Computed values

At the DFT-HSE06 level, tetragonal ScCoBN (P4/nmm) shows a calculated band gap of 0.00 eV.
At the DFT-r2SCAN level, a (110)-oriented tetragonal CoPtCuAl5 surface (P4mm) (6.0 Å thick film) shows a density of states within about 0.2 eV of the Fermi level of 0.379 states/eV per atom, a spin polarisation near the Fermi level of -9.13 % and a largest spin moment on one atom of 1.339 μB.